Relaxed structures from a DFT study of one Sc atom on free-standing monolayer 1H-MoSe2 with a vacancy of one Mo and three of its Se neighbours (cut from the upper face)

They can include metastable forms and reference structures, such as a clean host or a free molecule. Learned potentials proposed many of the starting structures, and made any amorphous part.

A slab (Mo26ScSe51, net moment 1 μB), relaxed in r2SCAN+rVV10:
78
Lattice="14.8664 8.5831 0 -14.8664 8.5831 0 0 0 17" pbc="T T F"
Se -3.371 13.279 6.723
Se 0.01 13.325 6.72
Se -9.891 7.643 6.831
Se 9.887 7.637 6.808
Se 3.349 13.309 6.759
Se -3.222 1.922 6.905
Se 3.226 1.937 6.906
Se -4.925 4.744 6.908
Se -1.602 4.692 6.944
Se 1.609 4.71 6.936
Se 4.929 4.749 6.896
Se -6.595 7.605 6.889
Se -3.276 7.596 6.917
Se 0.002 7.584 6.949
Se 3.281 7.609 6.914
Se 6.593 7.614 6.88
Se 13.24 7.698 6.858
Se -4.966 10.439 6.861
Se -8.279 10.467 6.879
Se -1.622 10.469 6.891
Se 1.63 10.477 6.898
Se 4.963 10.458 6.872
Se 8.283 10.474 6.883
Se -6.643 13.322 6.852
Se 6.637 13.329 6.87
Se -13.315 7.771 7
Mo -1.722 14.256 8.306
Mo 1.706 14.288 8.352
Mo -6.594 5.702 8.546
Mo 6.597 5.705 8.533
Mo -11.515 8.537 8.475
Mo 11.531 8.524 8.464
Mo -8.264 8.557 8.542
Mo 4.953 8.568 8.548
Mo 8.267 8.556 8.527
Mo -9.914 11.42 8.549
Mo -6.609 11.415 8.517
Mo -3.313 11.436 8.49
Mo 6.613 11.42 8.527
Mo -0.001 11.529 8.515
Mo 3.308 11.451 8.507
Mo -4.944 14.293 8.455
Mo 4.94 14.301 8.484
Mo -1.632 2.841 8.646
Mo 1.666 2.871 8.647
Mo -3.279 5.69 8.578
Mo 0.004 5.665 8.615
Mo 3.288 5.699 8.571
Mo -4.95 8.56 8.55
Mo -1.643 8.58 8.577
Mo 1.646 8.583 8.578
Mo 9.929 11.411 8.554
Sc -0.194 16.51 9.049
Se 0.035 1.69 10.088
Se -6.577 13.34 10.149
Se -3.269 13.396 10.088
Se 3.26 13.405 10.12
Se -0.017 13.716 10.113
Se -4.956 4.732 10.215
Se 4.968 4.742 10.207
Se -9.946 7.574 10.181
Se -6.61 7.609 10.204
Se -3.302 7.622 10.225
Se 0.001 7.626 10.245
Se 3.31 7.628 10.222
Se 6.619 7.61 10.194
Se 9.958 7.566 10.159
Se -11.541 10.373 10.211
Se 11.577 10.361 10.207
Se -8.248 10.471 10.194
Se -4.942 10.493 10.178
Se 4.945 10.496 10.186
Se 8.259 10.462 10.194
Se -1.643 10.556 10.178
Se 1.636 10.558 10.184
Se 6.582 13.339 10.167
Se -1.67 4.717 10.278
Se 1.689 4.737 10.28

A slab (Mo26ScSe51, net moment 1 μB), relaxed in r2SCAN+rVV10:
78
Lattice="14.8664 8.5831 0 -14.8664 8.5831 0 0 0 17" pbc="T T F"
Se 13.115 7.6 6.708
Se -0.014 13.286 6.742
Se -3.225 1.966 6.837
Se 3.189 1.968 6.834
Se -13.178 7.622 6.809
Se -9.862 7.655 6.795
Se 9.853 7.667 6.797
Se -3.348 13.29 6.772
Se 3.319 13.286 6.789
Se -8.249 4.769 6.869
Se -4.938 4.788 6.904
Se -1.616 4.768 6.939
Se 1.586 4.768 6.937
Se 4.912 4.789 6.899
Se 8.223 4.771 6.861
Se -6.594 7.636 6.894
Se -3.294 7.63 6.936
Se 3.271 7.629 6.937
Se 6.574 7.639 6.893
Se -8.29 10.505 6.876
Se -4.97 10.474 6.888
Se -1.655 10.471 6.906
Se 1.632 10.469 6.912
Se 4.945 10.474 6.893
Se 8.264 10.507 6.878
Se -0.012 7.613 6.974
Sc -0.066 0.751 7.466
Mo -1.681 14.29 8.321
Mo 1.659 14.283 8.341
Mo -11.531 8.572 8.384
Mo 11.541 8.569 8.383
Mo -4.937 2.861 8.531
Mo 4.909 2.863 8.525
Mo -9.95 5.746 8.476
Mo -6.613 5.729 8.547
Mo 6.59 5.729 8.542
Mo 9.927 5.75 8.462
Mo -8.277 8.584 8.527
Mo 8.258 8.587 8.526
Mo 6.598 11.448 8.533
Mo -6.622 11.451 8.527
Mo -3.318 11.465 8.526
Mo -0.014 11.489 8.528
Mo 3.296 11.46 8.538
Mo -1.648 2.885 8.596
Mo 1.607 2.888 8.594
Mo -3.297 5.723 8.592
Mo -0.015 5.695 8.636
Mo 3.273 5.719 8.589
Mo -4.965 8.591 8.57
Mo -1.663 8.599 8.602
Mo 1.64 8.596 8.604
Mo 4.943 8.588 8.571
Se -0.01 1.532 9.96
Se -9.998 7.629 10.139
Se 9.988 7.632 10.126
Se 3.232 13.443 10.122
Se -3.249 13.456 10.107
Se -0.013 13.582 10.069
Se -4.971 4.749 10.21
Se 4.948 4.748 10.206
Se 8.29 4.795 10.158
Se -6.641 7.636 10.207
Se -3.325 7.641 10.248
Se 3.303 7.636 10.249
Se 6.622 7.632 10.206
Se -11.608 10.388 10.16
Se 11.582 10.385 10.163
Se -8.289 10.5 10.177
Se -4.966 10.527 10.201
Se 4.945 10.518 10.208
Se 8.265 10.497 10.183
Se -1.66 10.558 10.211
Se 1.63 10.555 10.214
Se 6.557 13.374 10.166
Se -1.675 4.726 10.292
Se 1.648 4.726 10.29
Se -0.013 7.644 10.269

A slab (Mo26ScSe51, net moment 1 μB), relaxed in r2SCAN+rVV10:
78
Lattice="14.8664 8.5831 0 -14.8664 8.5831 0 0 0 17" pbc="T T F"
Sc -0.001 15.414 6.156
Se -0.001 13.234 7.268
Se -3.44 13.277 7.3
Se 3.438 13.277 7.3
Se -3.313 2.001 7.435
Se 3.311 2.001 7.435
Se -9.804 7.67 7.393
Se 9.802 7.67 7.393
Se -1.622 4.714 7.533
Se 1.62 4.714 7.533
Se -8.194 4.769 7.469
Se -4.935 4.796 7.511
Se 4.933 4.796 7.511
Se 8.192 4.769 7.469
Se -6.563 7.639 7.501
Se -3.284 7.612 7.523
Se -0.001 7.582 7.547
Se 3.282 7.612 7.523
Se 6.561 7.639 7.501
Se -13.114 7.794 7.466
Se 13.112 7.794 7.466
Se -1.668 10.437 7.472
Se 1.666 10.437 7.472
Se -8.258 10.508 7.497
Se -4.97 10.462 7.487
Se 4.968 10.462 7.487
Se 8.256 10.508 7.497
Mo -1.817 14.296 8.828
Mo 1.815 14.296 8.829
Mo -9.898 5.749 9.048
Mo 9.896 5.749 9.048
Mo -11.429 8.636 9.018
Mo 11.427 8.636 9.018
Mo -4.952 2.881 9.149
Mo 4.95 2.881 9.149
Mo -8.232 8.584 9.14
Mo 8.23 8.584 9.14
Mo -6.605 11.454 9.14
Mo -3.306 11.474 9.093
Mo -0.001 11.465 9.057
Mo 3.304 11.474 9.093
Mo 6.603 11.454 9.14
Mo -1.675 2.789 9.169
Mo 1.673 2.789 9.169
Mo -6.586 5.74 9.16
Mo -3.287 5.715 9.181
Mo -0.001 5.663 9.2
Mo 3.285 5.715 9.181
Mo 6.584 5.74 9.16
Mo -4.933 8.585 9.173
Mo -1.65 8.583 9.177
Mo 1.647 8.583 9.177
Mo 4.931 8.585 9.173
Se -0.001 1.245 9.969
Se -0.001 13.658 10.488
Se -3.258 13.474 10.685
Se 3.256 13.474 10.685
Se -1.658 4.658 10.832
Se 1.656 4.658 10.832
Se -8.29 4.798 10.768
Se -4.952 4.766 10.828
Se 4.951 4.766 10.828
Se 8.288 4.798 10.768
Se -9.943 7.615 10.755
Se -6.601 7.644 10.825
Se -3.287 7.631 10.844
Se -0.001 7.613 10.839
Se 3.285 7.631 10.844
Se 6.599 7.644 10.825
Se 9.941 7.615 10.755
Se -11.578 10.397 10.795
Se 11.576 10.397 10.795
Se -8.254 10.501 10.801
Se -4.926 10.533 10.794
Se 4.924 10.533 10.794
Se 8.252 10.501 10.801
Se -1.627 10.572 10.767
Se 1.625 10.572 10.767

A slab (Mo26ScSe51, net moment 1 μB), relaxed in r2SCAN+rVV10:
78
Lattice="14.8664 8.5831 0 -14.8664 8.5831 0 0 0 17" pbc="T T F"
Se -0.013 13.34 6.719
Se 3.369 13.296 6.722
Se -9.89 7.654 6.808
Se 9.89 7.659 6.832
Se -3.352 13.325 6.759
Se 3.22 1.939 6.906
Se -3.227 1.954 6.907
Se -1.61 4.727 6.936
Se 1.599 4.708 6.945
Se -8.226 4.755 6.852
Se -4.931 4.765 6.896
Se 4.923 4.761 6.909
Se 8.227 4.763 6.87
Se -6.596 7.631 6.88
Se -3.283 7.625 6.913
Se -0.004 7.6 6.949
Se 3.274 7.612 6.917
Se 6.593 7.622 6.89
Se -13.243 7.715 6.861
Se -8.286 10.49 6.883
Se -4.966 10.475 6.871
Se -1.632 10.493 6.898
Se 1.62 10.485 6.891
Se 4.963 10.455 6.861
Se 8.277 10.483 6.879
Se 13.314 7.788 7
Mo 1.719 14.272 8.305
Mo -1.708 14.304 8.351
Mo -6.6 5.721 8.533
Mo 6.593 5.718 8.547
Mo 9.924 5.734 8.484
Mo -11.534 8.541 8.464
Mo -8.269 8.573 8.527
Mo -4.956 8.584 8.548
Mo 8.263 8.573 8.542
Mo 11.513 8.553 8.475
Mo -6.615 11.436 8.527
Mo 6.606 11.431 8.517
Mo 9.911 11.436 8.549
Mo -3.311 11.467 8.507
Mo -0.001 11.544 8.514
Mo 3.311 11.453 8.489
Mo 4.942 14.31 8.455
Mo -1.667 2.889 8.648
Mo 1.63 2.857 8.647
Mo -3.291 5.715 8.571
Mo -0.006 5.682 8.616
Mo 3.277 5.706 8.579
Mo -1.649 8.6 8.578
Mo 1.641 8.596 8.577
Mo 4.948 8.576 8.55
Mo -9.931 11.427 8.555
Sc 0.192 16.526 9.052
Se -0.038 1.706 10.089
Se -3.261 13.422 10.12
Se 3.266 13.413 10.088
Se 6.574 13.357 10.149
Se 0.015 13.731 10.114
Se 4.954 4.748 10.216
Se -4.97 4.758 10.207
Se -9.961 7.582 10.159
Se -6.621 7.626 10.194
Se -3.312 7.644 10.222
Se -0.004 7.642 10.245
Se 3.3 7.638 10.225
Se 6.608 7.626 10.204
Se 9.944 7.591 10.181
Se -11.579 10.377 10.208
Se 11.538 10.39 10.211
Se -8.261 10.478 10.194
Se -4.947 10.512 10.185
Se 4.94 10.51 10.178
Se 8.245 10.488 10.194
Se -1.638 10.574 10.184
Se 1.64 10.573 10.178
Se -6.584 13.356 10.167
Se 1.668 4.734 10.279
Se -1.692 4.754 10.281

A slab (Mo26ScSe51, net moment 1 μB), relaxed in r2SCAN+rVV10:
78
Lattice="14.8664 8.5831 0 -14.8664 8.5831 0 0 0 17" pbc="T T F"
Se 9.93 7.663 6.721
Se -3.274 13.325 6.719
Se -3.2 1.952 6.792
Se 4.889 4.72 6.822
Se -8.275 4.789 6.833
Se -4.945 4.775 6.806
Se -1.587 4.75 6.84
Se 8.248 4.761 6.755
Se -6.632 7.628 6.815
Se -3.295 7.621 6.806
Se 3.293 7.609 6.822
Se 6.6 7.624 6.775
Se -8.339 10.463 6.816
Se -4.965 10.478 6.778
Se -1.636 10.486 6.794
Se 1.659 10.483 6.807
Se 4.956 10.496 6.797
Se 8.276 10.502 6.785
Se 0.098 13.384 6.79
Se 3.32 13.402 6.82
Se 2.97 1.733 6.886
Se 1.617 4.707 6.911
Se -9.993 7.632 6.88
Se 0.011 7.601 6.851
Se -1.46 16.282 6.913
Sc 0.461 0.484 7.947
Mo -4.932 2.854 8.445
Mo 6.6 5.709 8.423
Mo 8.284 8.57 8.421
Mo 11.573 8.568 8.353
Mo -6.624 11.441 8.422
Mo -3.306 11.461 8.43
Mo -4.92 14.322 8.384
Mo -1.672 14.279 8.351
Mo 4.869 2.813 8.486
Mo -1.631 2.909 8.535
Mo -6.597 5.721 8.473
Mo -3.29 5.72 8.472
Mo 0.002 5.709 8.544
Mo 3.291 5.726 8.51
Mo -8.276 8.568 8.493
Mo -4.957 8.584 8.452
Mo -1.656 8.592 8.467
Mo 1.662 8.591 8.483
Mo 4.964 8.582 8.45
Mo 6.617 11.436 8.454
Mo 0.006 11.451 8.451
Mo 3.309 11.455 8.459
Mo 1.703 14.279 8.526
Mo 4.939 14.313 8.516
Mo -11.532 8.538 8.649
Mo 1.648 2.937 8.693
Se 1.466 16.221 10.001
Se -0.061 1.839 10.136
Se -4.942 4.748 10.117
Se 4.974 4.747 10.109
Se 8.285 4.782 10.051
Se -6.589 7.631 10.129
Se -3.311 7.641 10.12
Se 6.635 7.615 10.083
Se 9.986 7.616 10.056
Se -0.006 7.666 10.147
Se 3.329 7.656 10.139
Se 11.576 10.403 10.095
Se -8.271 10.509 10.103
Se -4.963 10.512 10.087
Se -1.662 10.515 10.104
Se 1.647 10.512 10.122
Se 4.968 10.485 10.111
Se 8.281 10.468 10.091
Se 6.628 13.329 10.13
Se -3.291 13.41 10.065
Se -0.081 13.398 10.093
Se -1.684 4.775 10.191
Se -9.863 7.604 10.242
Se 3.289 13.321 10.17
Se 1.666 4.853 10.276
Se -11.547 10.488 10.281

A slab (Mo26ScSe51, net moment 1 μB), relaxed in r2SCAN+rVV10:
78
Lattice="14.8664 8.5831 0 -14.8664 8.5831 0 0 0 17" pbc="T T F"
Se -3.33 1.922 6.781
Se -0.001 1.931 6.756
Se 3.328 1.923 6.781
Se -1.683 4.832 6.803
Se 1.681 4.832 6.803
Se -13.195 7.618 6.756
Se -9.842 7.625 6.803
Se 9.841 7.625 6.803
Se 13.193 7.618 6.757
Se -3.344 13.294 6.803
Se -0.001 13.323 6.781
Se 3.342 13.294 6.803
Se -8.227 4.749 6.915
Se 8.225 4.749 6.915
Se -4.951 4.756 6.926
Se 4.949 4.756 6.926
Se -6.588 7.622 6.934
Se 6.586 7.622 6.934
Se -3.308 7.652 6.934
Se -0.001 7.669 6.915
Se 3.306 7.652 6.934
Se -8.274 10.492 6.926
Se -4.973 10.477 6.934
Se -1.645 10.502 6.926
Se 1.643 10.502 6.926
Se 4.972 10.477 6.934
Se 8.272 10.492 6.926
Mo -1.617 2.897 8.36
Mo 1.615 2.897 8.36
Mo -11.551 8.535 8.36
Mo 11.549 8.535 8.361
Mo -1.701 14.319 8.361
Mo 1.7 14.319 8.361
Sc 0 0 8.5
Mo -9.937 5.737 8.501
Mo -0.001 5.694 8.501
Mo 9.935 5.737 8.501
Mo -4.897 2.827 8.552
Mo 4.895 2.827 8.552
Mo -6.594 5.713 8.586
Mo -3.285 5.716 8.562
Mo 3.283 5.716 8.562
Mo 6.592 5.713 8.586
Mo -8.275 8.569 8.562
Mo -4.956 8.584 8.602
Mo -1.652 8.6 8.586
Mo 1.65 8.6 8.586
Mo 4.955 8.584 8.602
Mo 8.273 8.569 8.562
Mo -6.623 11.437 8.586
Mo 6.621 11.437 8.587
Mo -3.309 11.465 8.562
Mo -0.001 11.513 8.553
Mo 3.307 11.465 8.562
Se -3.035 1.752 10.097
Se 3.033 1.752 10.097
Se -1.6 4.671 10.148
Se 1.598 4.671 10.148
Se -10.022 7.633 10.148
Se 10.02 7.633 10.148
Se -3.247 13.446 10.148
Se 3.245 13.446 10.149
Se -0.001 13.663 10.098
Se -4.916 4.728 10.224
Se 4.914 4.728 10.224
Se -8.295 4.789 10.209
Se 8.293 4.789 10.209
Se -6.629 7.624 10.244
Se -3.29 7.615 10.244
Se -0.001 7.589 10.208
Se 3.288 7.615 10.244
Se 6.627 7.624 10.244
Se -8.316 10.476 10.224
Se -4.951 10.511 10.244
Se -1.638 10.546 10.224
Se 1.636 10.546 10.224
Se 4.949 10.511 10.244
Se 8.314 10.476 10.224

A slab (Mo26ScSe51, net moment 1 μB), relaxed in r2SCAN+rVV10:
78
Lattice="14.8664 8.5831 0 -14.8664 8.5831 0 0 0 17" pbc="T T F"
Se -13.127 7.588 6.709
Se 0.004 13.271 6.74
Se -3.2 1.954 6.833
Se 3.214 1.953 6.837
Se 9.854 7.642 6.795
Se 13.168 7.607 6.806
Se -9.863 7.653 6.795
Se -3.327 13.272 6.788
Se 3.336 13.276 6.772
Se -8.233 4.757 6.86
Se -4.922 4.775 6.898
Se -1.596 4.753 6.936
Se 1.606 4.754 6.938
Se 4.928 4.774 6.904
Se -6.584 7.625 6.892
Se -3.28 7.615 6.936
Se 3.284 7.616 6.935
Se 6.584 7.622 6.893
Se -8.274 10.494 6.877
Se -4.955 10.46 6.892
Se -1.642 10.455 6.911
Se 1.644 10.456 6.905
Se 4.96 10.46 6.886
Se 8.28 10.491 6.875
Se -6.626 13.339 6.868
Se 0.002 7.599 6.973
Sc 0.052 0.739 7.464
Mo -1.665 14.269 8.339
Mo 1.668 14.278 8.32
Mo -11.551 8.554 8.382
Mo 11.523 8.559 8.383
Mo -4.919 2.849 8.524
Mo 4.927 2.846 8.53
Mo -9.937 5.736 8.461
Mo -6.6 5.715 8.54
Mo 6.604 5.715 8.546
Mo -8.268 8.573 8.525
Mo 8.268 8.57 8.526
Mo -6.608 11.434 8.532
Mo -3.306 11.446 8.537
Mo 6.612 11.437 8.526
Mo 0.004 11.475 8.528
Mo 3.307 11.451 8.525
Mo -4.925 14.316 8.475
Mo -1.616 2.874 8.594
Mo 1.636 2.871 8.596
Mo -3.283 5.706 8.588
Mo 0.005 5.681 8.634
Mo 3.288 5.709 8.591
Mo -4.953 8.575 8.57
Mo -1.65 8.582 8.603
Mo 1.653 8.585 8.601
Mo 4.955 8.578 8.569
Se 0.001 1.516 9.958
Se -9.998 7.617 10.125
Se 9.989 7.616 10.138
Se -3.24 13.43 10.12
Se 3.238 13.443 10.104
Se 0.005 13.568 10.069
Se -4.958 4.734 10.204
Se 4.961 4.735 10.209
Se -6.632 7.618 10.204
Se -3.313 7.622 10.248
Se 3.315 7.628 10.247
Se 6.631 7.622 10.206
Se -11.593 10.371 10.161
Se 11.599 10.375 10.159
Se -8.275 10.483 10.182
Se -4.955 10.505 10.207
Se -1.64 10.541 10.213
Se 1.65 10.544 10.211
Se 4.956 10.513 10.2
Se 8.279 10.486 10.176
Se -6.566 13.361 10.165
Se 6.566 13.364 10.157
Se -1.658 4.713 10.289
Se 1.665 4.712 10.291
Se 0.003 7.629 10.268
